First-principles data

Q: What does r2SCAN + SOC give for p-type carriers in Ga8As7N (F-43m) (remark: The undoped crystal's own electrons and holes change the coefficient by 10 μV/K or more up to 10²⁰ per cm³ at 300 K, up to 10²⁰ at 600 K and up to 10²⁰ at 900 K, and the second set's often at heavier doping and lower temperature too. Those values, of which some even have their sign reversed, hang on the overlap, and on giving electrons and holes the same relaxation time. r2SCAN can close a real gap. HSE06 gives these bands no gap)?
A: The thermopower at 600 K for a doping level of 1e+18 cm⁻³ is -9 uV/K, the thermopower at 600 K for a doping level of 1e+19 cm⁻³ is -5 uV/K, the thermopower at 600 K for a doping level of 1e+20 cm⁻³ is 40 uV/K and the thermopower at 600 K for a doping level of 1e+21 cm⁻³ is 82 uV/K.

Q: What does r2SCAN + SOC give for holes in Ca(BF4)2 (C2/m) (remark: The holes are so heavy that they may hop rather than move in bands, which the calculation assumes)?
A: The thermopower at 600 K for a doping level of 1e+18 cm⁻³ is 881 uV/K, the thermopower at 600 K for a doping level of 1e+19 cm⁻³ is 682 uV/K, the thermopower at 600 K for a doping level of 1e+20 cm⁻³ is 484 uV/K and the thermopower at 600 K for a doping level of 1e+21 cm⁻³ is 286 uV/K.

Task: estimate the HSE06 + SOC result for p-type carriers in Ba2SnSbAs (P21/m).
Answer: thermopower at 600 K for a doping level of 1e+18 cm⁻³ -103 uV/K, thermopower at 600 K for a doping level of 1e+19 cm⁻³ 276 uV/K, thermopower at 600 K for a doping level of 1e+20 cm⁻³ 168 uV/K and thermopower at 600 K for a doping level of 1e+21 cm⁻³ 32 uV/K

Q: What does HSE06 + SOC give for n-type conduction in PbBrCl (Pnma)?
A: The thermopower at 600 K for a doping level of 1e+18 cm⁻³ is -743 uV/K, the thermopower at 600 K for a doping level of 1e+19 cm⁻³ is -545 uV/K, the thermopower at 600 K for a doping level of 1e+20 cm⁻³ is -347 uV/K and the thermopower at 600 K for a doping level of 1e+21 cm⁻³ is -157 uV/K.